Computed values

crystal	system	theory	remark	molecular adsorption energy (negative if bound) [eV]
non-crystalline HfO2 with 6.7 surface OH groups per square nanometer	butyl(dimethylamino)dimethylsilane adsorbed, supercell area of 1.19 nm²	optB88-vdW//r2SCAN+rVV10	not checked against measurements; crowded by its periodic images; one patch of a glass that a learned potential made	-1.50
clean (0001) surface of ruthenium	tricarbonyl(2,3-dimethylbutadiene)ruthenium adsorbed on a full inhibitor layer of bis(dimethylamino)dimethylsilane (bound by SiMe2(NMe2)2 → SiC6H17N2* + ½ H2; 1.9 per nm²), supercell area of 1.57 nm²	rev-vdW-DF2//r2SCAN+rVV10	not checked against measurements	-0.44
non-crystalline Ta2O5 with 4.7 surface OH groups per square nanometer	MoCl5 adsorbed on a full inhibitor layer of butylphosphonic acid (bound by BuPO3H2 + OH* → PC4H10O3* + H2O; 4.7 per nm²), supercell area of 1.27 nm²	r2SCAN+rVV10	not checked against measurements; one patch of a glass that a learned potential made; the slab has a lower form	-0.62
amorphous SiO2 with 4.1 OH per nm²	bis(acetylacetonato)dicarbonylruthenium adsorbed on a full inhibitor layer of acetic acid (bound by AcOH + OH* → C2H3O2* + H2O; 3.4 per nm²), less one molecule per cell,, 1.45 nm² cell	r2SCAN+rVV10	not checked against measurements; one patch of a glass that a learned potential made; the slab has a lower form	-0.99
wurtzite CoO(0001) with 5.7 bridging OH per nm² (a model of cobalt's native oxide)	tetrakis(dimethylamido)hafnium adsorbed on a full inhibitor layer of aniline (bound by aniline + OH* → C6H6N* + H2O; 3.6 per nm²), less one molecule per cell,, 1.40 nm² cell	HSE06-D3(BJ)//r2SCAN+rVV10	not checked against measurements; includes a rearrangement of the surface	-1.10
non-crystalline Al2O3 with 7.2 surface OH groups per square nanometer	tricarbonyl(cycloheptatriene)molybdenum adsorbed on a full inhibitor layer of acetylacetone (enol) (bound by Hacac + OH* → C5H7O2* + H2O; 3.6 per nm²), supercell area of 1.11 nm²	optB88-vdW//r2SCAN+rVV10	not checked against measurements; one patch of a glass that a learned potential made; the slab has a lower form	-0.85
bare (100) face of TiN	tricarbonyl(1,3-cyclohexadiene)ruthenium adsorbed on a full inhibitor layer of acetylacetone (enol) (bound by Hacac → C5H7O2* + ½ H2; 3.4 per nm²), less one molecule per cell,, supercell area of 1.78 nm²	optB88-vdW//r2SCAN+rVV10	not checked against measurements; its electronic state is in doubt	-0.57
hydrogen-terminated silicon (110) surface with one H atom on each topmost Si	SiCl4 adsorbed, supercell area of 1.25 nm²	ωB97M-V//r2SCAN+rVV10	not checked against measurements	-0.37
amorphous Si3N4 with 4.3 NH2 and 4.3 NH per nm²	HfCl4 adsorbed on a full inhibitor layer of butylamine (bound by BuNH2 → C4H11N*; 1.7 per nm²), less one molecule per cell,, 1.16 nm² cell	HSE06-D3(BJ)//r2SCAN+rVV10	not checked against measurements; one patch of a glass that a learned potential made; the slab has a lower form	-2.94
clean (110) surface of tungsten	Hf(NO3)4 adsorbed on a full inhibitor layer of (dimethylamino)trimethylsilane (bound by SiMe3(NMe2) → SiC5H14N* + ½ H2; 2.0 per nm²), supercell area of 1.48 nm²	r2SCAN+rVV10	not checked against measurements; the adsorbed precursor is ionized, so this holds only at about one per cell	-1.11
amorphous Si2N2O slab bearing NH2 (1.7 nm⁻²), OH (3.4 nm⁻²) and NH (3.4 nm⁻²)	tetrakis(ethylmethylamido)hafnium adsorbed, supercell area of 1.18 nm²	HSE06-D3(BJ)//r2SCAN+rVV10	not checked against measurements; crowded by its periodic images; one patch of a glass that a learned potential made; the slab has a lower form	-1.40
AlN(0001) with 3/4 ML NH2 and 1/4 ML NH3 on the top-layer Al atoms	dicarbonyl(methylcyclopentadienyl)(nitrosyl)molybdenum adsorbed, supercell area of 1.00 nm²	r2SCAN+rVV10	not checked against measurements; the polar slab has an unscreened field	-0.70
non-crystalline TiO2 with 4.1 surface OH groups per square nanometer	H2O adsorbed on a full inhibitor layer of butanethiol (bound by BuSH + OH* → C4H9S* + H2O; 2.7 per nm²), supercell area of 1.46 nm²	optB88-vdW//r2SCAN+rVV10	r2SCAN+rVV10 missed its lab check on layers' densities and losses; one patch of a glass that a learned potential made	-0.78
clean (111) surface of copper	MoCl5 adsorbed on a full inhibitor layer of pyridine (bound by pyridine → C5H4N* + ½ H2; 4.7 per nm²), less one molecule per cell,, supercell area of 1.48 nm²	rev-vdW-DF2//r2SCAN+rVV10	not checked against measurements	-2.61
clean (110) surface of molybdenum	pentakis(dimethylamido)tantalum adsorbed, supercell area of 1.12 nm²	optB88-vdW//r2SCAN+rVV10	not checked against measurements; the adsorbed molecule has a nearly broken bond	-2.02
native copper oxide modeled as Cu2O(100) with 5.6 bridging OH nm⁻²	HfCl4 adsorbed on a full inhibitor layer of (dimethylamino)trimethylsilane (bound by SiMe3(NMe2) + H* → SiC3H9* + C2H7N; 2.8 per nm²), supercell area of 1.43 nm²	rev-vdW-DF2//r2SCAN+rVV10	not checked against measurements	-0.32
bare Pt(111)	MoCl5 adsorbed on a full inhibitor layer of trimethoxy(propyl)silane (bound by Si(nPr)(OMe)3 → SiC6H15O3* + ½ H2; 1.8 per nm²), 1.67 nm² cell	optB88-vdW//r2SCAN+rVV10	not checked against measurements; it binds more strongly between the inhibitors; the adsorbed precursor is ionized, so this holds only at about one per cell	-1.35
bare (110) face of NiAl	MoO2Cl2 adsorbed, supercell area of 0.92 nm²	r2SCAN+rVV10	not checked against measurements; a structure isn't fully relaxed	-2.68